DFT results

Q: What does r²SCAN with HSE06 band edges give for Mg on In's site in Ba2InO3F (P4/nmm) (remark: further charges may be stable)?
A: The no-phonon line energy for electron trapping by the defect in charge state 0 is 2.87 eV, the relaxation energy E_rel (electron capture, initial charge 0) is 0.93 eV, the mean energy of the phonons coupled to electron capture by a center of charge 0 is 40 meV, the HR factor S, lower limit (e⁻ capture, charge state 0) is 23.4, the classical barrier height E_b for radiationless electron capture at defect charge 0 is 1.01 eV and the luminescence peak if a centre of charge 0 captures an electron radiatively is 1.94 eV.

Q: What does HSE06 hybrid DFT give for the Be_C defect in cubic diamond (carbon)?
A: The magnetic moment (q = +1) is 3 μ_B, the magnetic moment (q = -1) is 1 μ_B and the magnetic moment (q = -2) is 0 μ_B.

Task: estimate the r2SCAN meta-GGA result for the (0 1 1̄) facet of tantalum sulfide Ta₆S (No. 2) (outermost layer Ta, subsurface Ta and TaS).
Answer: surface energy per unit area 2.2 J m⁻²

Task: estimate the r²SCAN with HSE06 band edges result for Be on Si's site in 3C-SiC (F-43m) (in the growth that favours it most) (remark: further charges may be stable).
Answer: defect formation energy E^f for a mid-gap Fermi level 3.41 eV

Task: estimate the r2SCAN meta-GGA result for the (1 0 0) facet of iron vanadium sulfide FeV₂S₄ (No. 12) (outermost layer a half layer of Fe, subsurface S).
Answer: shift of the outer Fe atoms toward the vacuum, relative to the slab midplane -0.69 Å

Task: estimate the r2SCAN meta-GGA result for the (1 0 1) facet of holmium manganese silicide HoMnSi (No. 62) (outermost layer HoSi, subsurface Ho).
Answer: vacuum work function 3.1 eV

Q: What does r2SCAN meta-GGA give for the Be_Ga–v_O center in β-gallium(III) oxide (No. 12)?
A: The trap level E_t − E_v (+1/-1) is 2.64 eV.

Q: What does HSE06 hybrid DFT give for the (1 1 1̄) Ag1 C2 O6 Y1 surface (No. 15) (outermost layer O, subsurface CO, O, Ag, O and YCO₂, from the bulk band edges)?
A: The VBM depth below vacuum is 9.2 eV.